First-principles data

HSE06+D3 run on ScBrI₂ in C2/m finished: shortest distance from Sc to its first shell of neighbours = 2.655 Å, longest distance from Sc to its first shell of neighbours = 2.883 Å
DFT (r2SCAN) run on Sc₃K₃Se₂STe₃ in Cm finished: shortest distance from Sc to its first shell of neighbours = 2.654 Å, longest distance from Sc to its first shell of neighbours = 2.960 Å
DFT (r2SCAN) run on GaAl₂MoSc₂ in C2/m finished: shortest distance from Sc to its first shell of neighbours = 3.062 Å, longest distance from Sc to its first shell of neighbours = 3.390 Å
hybrid DFT (HSE06) run on wolframite-type scandium tantalate finished: shortest distance from Sc to its first shell of neighbours = 2.082 Å, longest distance from Sc to its first shell of neighbours = 2.172 Å